r2SCAN+SOC gives substitutional In on the vanadium site (In_V) in Ir3V (No. 221) (1 of 8 replaced) a substitution energy E_sub of 1.9 eV.
r2SCAN meta-GGA predicts that substitutional Sr on the Ca site (SrCa) in Cu3CaS3 (No. 148) (1 of 8 replaced) has a substitution energy E_sub of 0.1 eV.
HSE06 hybrid DFT predicts that Sb substituting for N (site 5 of 5) in In4GaN5 (R3m) (1 in 15) has a substitution energy E_sub of 3.8 eV.
DFT (PBEsol) gives substitutional In on the Cd site (InCd) (next to 1 S, 1 Se and 2 Te) in Cd4SSe2Te (No. 28) (1 of 16 replaced) a substitution energy E_sub of 0.7 eV.
optB86b-vdW predicts that substitutional Zr on the Pt site (ZrPt) in PtSn3S3Se5 (No. 156) (1 of 4 replaced) (remark: doubtful: it includes the strain energy of another functional's geometry) has a substitution energy E_sub of -2.5 eV.
r2SCAN meta-GGA predicts that substitutional As on the Sb site (AsSb) (4-fold site) in Cu4Ba2GeSb3 (No. 21) (1 of 9 replaced) has a substitution energy E_sub of -0.1 eV.
DFT (PBEsol) predicts that Sn substituting for Ge (site 2 of 2) in Ag4CdGe2S7 (Cc) (1 in 4) has a substitution energy E_sub of 0.0 eV.
r2SCAN+D3(BJ) predicts that substitutional P on the S site (PS) (site 3 of 3) in Mo3TaS6Se2 (No. 187) (1 of 18 replaced) has a substitution energy E_sub of 1.8 eV.
MACE-MPA-0+D3(BJ) (machine-learned potential) predicts that Au substituting for Zn in ZnIn2SnAs4 (I-42m) (1 in 4) has a substitution energy E_sub of 0.7 eV.
SevenNet-0 (machine-learned potential) predicts that substitutional S on the N site (SN) (site 1 of 4) in ZrHf4CN4 (No. 107) (1 of 20 replaced) has a substitution energy E_sub of 2.1 eV.
r2SCAN meta-GGA gives substitutional W on the Mo site (WMo) (site 1 of 2) in α-nickel(II) molybdate (1 of 4 replaced) a substitution energy E_sub of -0.8 eV.
DFT-LDA predicts that substitutional Se on the N site (SeN) in magnesium carbodiimide (No. 166) (1 of 32 replaced) (remark: doubtful: it includes the strain energy of another functional's geometry) has a substitution energy E_sub of 5.7 eV.